Crystal & System & Method & Remark & Result \\
\hline
clean (100) surface of copper & C atom (bonded to 3 H and C) of intact adsorbed acetic acid, θ = 0.99 nm⁻² & r²SCAN ΔSCF on r²SCAN+rVV10 geometries & not checked against measurements & C 1s core-level shift in the initial-state approximation (referenced to C bonded to 3 H and C in gas-phase AcOH, with the pre-adsorption work function added) 1.01 eV \\
hydroxylated α-cristobalite SiO₂(101) (single silanols, 4.9 OH/nm²) & C atom (bonded to H, 2 C and Y; one of 15 alike) of intact adsorbed YCp3, θ = 0.61 nm⁻² & r²SCAN ΔSCF on r²SCAN+rVV10 geometries & not checked against measurements & initial-state part of the C 1s shift (relative to C bonded to H, 2 C and Y in gaseous YCp3) 0.00 eV \\